Calculations on RhSiSe (space group P21/c) with r²SCAN+rVV10, without spin-orbit coupling, averaged at 300 K, over all directions yield an average effective mass of holes of 0.34 m_e.

Calculations on B$_{2}$HfO$_{6}$Sr (space group R$\bar{3}$) with r²SCAN yield a formation enthalpy of -3.20 eV per atom.

With r²SCANh, we obtain for Ge$_{2}$Lu$_{2}$O$_{7}$ (space group C2/m) a calculated minimum direct energy gap of 5.51 eV, a D$_{calc}$ of 6.79 g/cc and a ΔE vs. competing phases of 23 meV atom⁻¹.

With r²SCAN, we obtain for Y2Ag7O2IBr7Cl (space group I4mm) a net magnetization of 0.00 μB/atom.

With r²SCAN+rVV10, we obtain for LiGaS2 (space group I-42d) a D$_{calc}$ of 2.96 g/cc, a ΔE vs. competing phases of -97 meV atom⁻¹ and an E$_{coh}$ of 3.88 eV per atom. As measured, LiGaS2 (Pna21) has a density of 2.94 g/cm³ (calculated X-ray density).

Calculations on KInP2 (space group P21) with r²SCAN+rVV10 yield a net magnetization of 0.00 μB/atom.

With DD-r²SCANH with spin-orbit coupling, we obtain for As$_{2}$Ga$_{10}$SiTe$_{13}$Zn$_{2}$ (space group P1) an energy by which the lowest direct gap exceeds the band gap with the DD-r2SCANH functional of 0.05 eV.

With r²SCAN, we obtain for BeP$_{2}$Si (space group C222) an atomic volume of 16.7 Å3/atom.